Compound & Case & Functional & Remark & Result \\
\hline
gaseous TiCl2(OEt) & name: dichloro(ethoxo)titanium & G0W0@ωB97X-D3(BJ)//ωB97X-D3(BJ) & not checked against measurements & binding energy of occupied level 13 counted down from the HOMO, degenerate levels counted once 16.7 eV; binding energy of occupied level 14 counted down from the HOMO, degenerate levels counted once 16.9 eV; binding energy of occupied level 15 counted down from the HOMO, degenerate levels counted once 21.0 eV; binding energy of occupied level 16 counted down from the HOMO, degenerate levels counted once 24.1 eV; binding energy of occupied level 17 counted down from the HOMO, degenerate levels counted once 24.6 eV; binding energy of occupied level 18 counted down from the HOMO, degenerate levels counted once 31.0 eV \\
gaseous Y(NH2)(NMe2)2 & name: amidobis(dimethylamido)yttrium & G0W0@ωB97X-D3(BJ)//ωB97X-D3(BJ) & not checked against measurements & binding energy of occupied level 13 counted down from the HOMO, degenerate levels counted once 22.5 eV; binding energy of occupied level 14 counted down from the HOMO, degenerate levels counted once 24.7 eV; binding energy of occupied level 15 counted down from the HOMO, degenerate levels counted once 26.5 eV; binding energy of occupied level 16 counted down from the HOMO, degenerate levels counted once 31.3 eV \\
gaseous Ru(C6H6)(cod) & name: (benzene)(1,5-cyclooctadiene)ruthenium & G0W0@ωB97X-D3(BJ)//ωB97X-D3(BJ) & not checked against measurements & binding energy of occupied level 13 counted down from the HOMO, degenerate levels counted once 13.9 eV; binding energy of occupied level 14 counted down from the HOMO, degenerate levels counted once 14.5 eV; binding energy of occupied level 15 counted down from the HOMO, degenerate levels counted once 14.9 eV; binding energy of occupied level 16 counted down from the HOMO, degenerate levels counted once 15.1 eV; binding energy of occupied level 17 counted down from the HOMO, degenerate levels counted once 15.2 eV; binding energy of occupied level 18 counted down from the HOMO, degenerate levels counted once 15.8 eV \\
gaseous Rh(NH2)(chd) & name: amido(1,3-cyclohexadiene)rhodium & G0W0@ωB97X-D3(BJ)//ωB97X-D3(BJ) & not checked against measurements & binding energy of occupied level 13 counted down from the HOMO, degenerate levels counted once 14.6 eV; binding energy of occupied level 14 counted down from the HOMO, degenerate levels counted once 15.2 eV; binding energy of occupied level 15 counted down from the HOMO, degenerate levels counted once 15.6 eV; binding energy of occupied level 16 counted down from the HOMO, degenerate levels counted once 16.6 eV; binding energy of occupied level 17 counted down from the HOMO, degenerate levels counted once 17.3 eV; binding energy of occupied level 18 counted down from the HOMO, degenerate levels counted once 19.7 eV \\
gaseous SiBr(NMe2)2 & name: bromobis(dimethylamido)silicon & G0W0@ωB97X-D3(BJ)//ωB97X-D3(BJ) & not checked against measurements & binding energy of occupied level 13 counted down from the HOMO, degenerate levels counted once 14.2 eV; binding energy of occupied level 14 counted down from the HOMO, degenerate levels counted once 15.2 eV; binding energy of occupied level 15 counted down from the HOMO, degenerate levels counted once 15.5 eV; binding energy of occupied level 16 counted down from the HOMO, degenerate levels counted once 15.8 eV; binding energy of occupied level 17 counted down from the HOMO, degenerate levels counted once 16.3 eV; binding energy of occupied level 18 counted down from the HOMO, degenerate levels counted once 17.4 eV \\
gaseous AuCl2 & name: gold dichloride & G0W0@ωB97X-D3(BJ)//ωB97X-D3(BJ) & not checked against measurements & binding energy of occupied level 13 counted down from the HOMO, degenerate levels counted once 15.0 eV; binding energy of occupied level 14 counted down from the HOMO, degenerate levels counted once 16.0 eV; binding energy of occupied level 15 counted down from the HOMO, degenerate levels counted once 25.1 eV; binding energy of occupied level 16 counted down from the HOMO, degenerate levels counted once 25.7 eV \\
gaseous In(allyl)2 & name: bis(allyl)indium & G0W0@ωB97X-D3(BJ)//ωB97X-D3(BJ) & not checked against measurements & binding energy of occupied level 13 counted down from the HOMO, degenerate levels counted once 15.8 eV; binding energy of occupied level 14 counted down from the HOMO, degenerate levels counted once 18.3 eV; binding energy of occupied level 15 counted down from the HOMO, degenerate levels counted once 21.4 eV; binding energy of occupied level 16 counted down from the HOMO, degenerate levels counted once 23.8 eV; binding energy of occupied level 17 counted down from the HOMO, degenerate levels counted once 23.8 eV; binding energy of occupied level 18 counted down from the HOMO, degenerate levels counted once 24.7 eV \\
gaseous Rh(acac) & name: (acetylacetonato)rhodium & G0W0@ωB97X-D3(BJ)//ωB97X-D3(BJ) & not checked against measurements; a ground state's spin is unsure; spin-contaminated & binding energy of occupied level 13 counted down from the HOMO, degenerate levels counted once 15.0 eV; binding energy of occupied level 14 counted down from the HOMO, degenerate levels counted once 16.0 eV; binding energy of occupied level 15 counted down from the HOMO, degenerate levels counted once 16.4 eV; binding energy of occupied level 16 counted down from the HOMO, degenerate levels counted once 17.5 eV; binding energy of occupied level 17 counted down from the HOMO, degenerate levels counted once 19.2 eV; binding energy of occupied level 18 counted down from the HOMO, degenerate levels counted once 22.5 eV \\
gaseous HfCp2(OMe)2 & name: bis(cyclopentadienyl)dimethoxohafnium & G0W0@ωB97X-D3(BJ)//ωB97X-D3(BJ) & not checked against measurements & binding energy of occupied level 13 counted down from the HOMO, degenerate levels counted once 14.9 eV; binding energy of occupied level 14 counted down from the HOMO, degenerate levels counted once 17.5 eV; binding energy of occupied level 15 counted down from the HOMO, degenerate levels counted once 18.0 eV; binding energy of occupied level 16 counted down from the HOMO, degenerate levels counted once 21.2 eV; binding energy of occupied level 17 counted down from the HOMO, degenerate levels counted once 22.5 eV; binding energy of occupied level 18 counted down from the HOMO, degenerate levels counted once 27.0 eV \\
gaseous Co(CO)(NO)(py) & name: carbonyl(nitrosyl)(pyridine)cobalt & G0W0@ωB97X-D3(BJ)//ωB97X-D3(BJ) & not checked against measurements; spin-contaminated & binding energy of occupied level 13 counted down from the HOMO, degenerate levels counted once 11.6 eV; binding energy of occupied level 14 counted down from the HOMO, degenerate levels counted once 12.2 eV; binding energy of occupied level 15 counted down from the HOMO, degenerate levels counted once 12.4 eV; binding energy of occupied level 16 counted down from the HOMO, degenerate levels counted once 13.3 eV; binding energy of occupied level 17 counted down from the HOMO, degenerate levels counted once 13.5 eV; binding energy of occupied level 18 counted down from the HOMO, degenerate levels counted once 14.0 eV \\
gaseous VCl3(OEt) & name: trichloro(ethoxo)vanadium & G0W0@ωB97X-D3(BJ)//ωB97X-D3(BJ) & not checked against measurements & binding energy of occupied level 13 counted down from the HOMO, degenerate levels counted once 13.4 eV; binding energy of occupied level 14 counted down from the HOMO, degenerate levels counted once 13.6 eV; binding energy of occupied level 15 counted down from the HOMO, degenerate levels counted once 14.3 eV; binding energy of occupied level 16 counted down from the HOMO, degenerate levels counted once 14.5 eV; binding energy of occupied level 17 counted down from the HOMO, degenerate levels counted once 15.3 eV; binding energy of occupied level 18 counted down from the HOMO, degenerate levels counted once 15.3 eV \\
gaseous GeF4(NMe3) & name: tetrafluoro(trimethylamine)germanium & G0W0@ωB97X-D3(BJ)//ωB97X-D3(BJ) & - & binding energy of occupied level 13 counted down from the HOMO, degenerate levels counted once 19.6 eV \\
gaseous La(vinyl)3 & name: trivinyllanthanum & G0W0@ωB97X-D3(BJ)//ωB97X-D3(BJ) & not checked against measurements & binding energy of occupied level 13 counted down from the HOMO, degenerate levels counted once 25.8 eV \\
gaseous SnMe2Et & name: ethyldimethyltin & G0W0@ωB97X-D3(BJ)//ωB97X-D3(BJ) & not checked against measurements & binding energy of occupied level 13 counted down from the HOMO, degenerate levels counted once 21.8 eV; binding energy of occupied level 14 counted down from the HOMO, degenerate levels counted once 22.1 eV; binding energy of occupied level 15 counted down from the HOMO, degenerate levels counted once 23.9 eV \\
gaseous P(OEt)3 & name: triethoxyphosphine & G0W0@ωB97X-D3(BJ)//ωB97X-D3(BJ) & - & binding energy of occupied level 13 counted down from the HOMO, degenerate levels counted once 14.8 eV; binding energy of occupied level 14 counted down from the HOMO, degenerate levels counted once 15.0 eV; binding energy of occupied level 15 counted down from the HOMO, degenerate levels counted once 15.9 eV; binding energy of occupied level 16 counted down from the HOMO, degenerate levels counted once 16.3 eV; binding energy of occupied level 17 counted down from the HOMO, degenerate levels counted once 17.1 eV; binding energy of occupied level 18 counted down from the HOMO, degenerate levels counted once 18.9 eV \\
gaseous Si(NMe2)3(OiPr) & name: tris(dimethylamino)(isopropoxy)silane & G0W0@ωB97X-D3(BJ)//ωB97X-D3(BJ) & - & binding energy of occupied level 13 counted down from the HOMO, degenerate levels counted once 15.5 eV; binding energy of occupied level 14 counted down from the HOMO, degenerate levels counted once 16.1 eV; binding energy of occupied level 15 counted down from the HOMO, degenerate levels counted once 16.5 eV; binding energy of occupied level 16 counted down from the HOMO, degenerate levels counted once 17.5 eV; binding energy of occupied level 17 counted down from the HOMO, degenerate levels counted once 19.3 eV \\
gaseous Nb(NEt2)3 & name: tris(diethylamido)niobium & G0W0@ωB97X-D3(BJ)//ωB97X-D3(BJ) & not checked against measurements & binding energy of occupied level 13 counted down from the HOMO, degenerate levels counted once 12.8 eV; binding energy of occupied level 14 counted down from the HOMO, degenerate levels counted once 13.0 eV; binding energy of occupied level 15 counted down from the HOMO, degenerate levels counted once 13.3 eV; binding energy of occupied level 16 counted down from the HOMO, degenerate levels counted once 13.7 eV; binding energy of occupied level 17 counted down from the HOMO, degenerate levels counted once 14.1 eV; binding energy of occupied level 18 counted down from the HOMO, degenerate levels counted once 14.8 eV \\